Formula  Symmetry  Case  Functional  Remark  ΔE_sub [eV]
L12 AlCu3  -  Sn_{Cu} center, sublattice concentration 1/24  PBEsol  doubtful: it includes the strain energy of another functional's geometry  1.14
PdIn  Pm-3m  Ag substituting for In, 1 in 16  r²SCAN  -  0.30
TiTaAl6  #65  Cd_{Al} center (site 3 of 3), +1.5% (001) epitaxial strain ({110} in tetragonal indexing), dopant fraction 1/24  r²SCAN  doubtful: it includes the strain energy of another functional's geometry  1.39
NbMoS2Se2  P-6m2  Sb substituting for Mo, 1 in 4  SevenNet-0 (machine-learned potential)  doubtful: it includes the strain energy of another functional's geometry  2.70
NaCl-type tin monoarsenide  -  P_{As} center, sublattice concentration 1/16  PET-MAD-S 1.6 (machine-learned potential)  -  0.14
Li2ZnSnSe4  #82  Cd_{Zn} center, sublattice concentration 1/4  PBE  -  0.21
β-molybdenum diboride  -  O_{B} center (site 1 of 2), sublattice concentration 1/16  PBEsol  -  1.13
As4P  #8  Sb_{As} center (site 3 of 8), sublattice concentration 1/24  LDA  -  0.25
NbMo2CN2  P3m1  P substituting for C, 1 in 4  PET-MAD-S 1.6 (machine-learned potential)  -  1.00
PtAsCu6  #225  Hg_{Pt} center, sublattice concentration 1/4  PBEsol  doubtful: it includes the strain energy of another functional's geometry  1.31
Mo4S3Se5  P3m1  P substituting for S (site 3 of 3), 1 in 9  PET-MAD-S 1.6+D3(BJ) (machine-learned potential)  -  1.45
gallium monoarsenide  #156  C_{As} center, sublattice concentration 1/18  r²SCAN  -  2.70
In2CS  R3m  Ga substituting for In (4-fold site), 1 in 26  r²SCAN  -  -0.41
TaMoS3Te  P3m1  Bi substituting for Ta, 1 in 4  PBE+D3(BJ)  -  4.49
TaNbWSi6  P2  In substituting for Si (next to 1 Nb, 9 Si, 1 Ta and 3 W), 1 in 24  PBEsol  -  1.98
C15 ZrV2  #227  Hf_{Zr} center, sublattice concentration 1/8  SevenNet-l3i5 (machine-learned potential)  -  -0.09
TaSiC2  #156  P_{C} center (next to 4 Ta), sublattice concentration 1/16  PET-MAD-S 1.6 (machine-learned potential)  -  1.38
CdZn2Te3  P63mc  Cu substituting for Zn (site 1 of 2), 1 in 12  r2SCAN+D3(BJ)-ATM  doubtful: it includes the strain energy of another functional's geometry  1.37
CuCrGe2O6  #146  Co_{Cr} center, sublattice concentration 1/4  PBE  -  2.15
In4P3As  R3m  Ga substituting for In (site 4 of 4), 1 in 16  PET-OMAD-S (machine-learned potential)  -  -0.18
Ca2NCl  R-3m  Si substituting for N, 1 in 7  PBE  doubtful: it includes the strain energy of another functional's geometry  3.85
ScGe2SbTe5  P3m1  In substituting for Ge (site 1 of 2), 1 in 8  rVV10  -  -0.14
rhombohedral germanium(II) telluride  -  Ga_{Ge} center, sublattice concentration 1/16  r²SCAN  doubtful  -0.09
rock-salt SnP  Fm-3m  Ni substituting for P, 1 in 16  MACE-MPA-0 (machine-learned potential)  -  0.06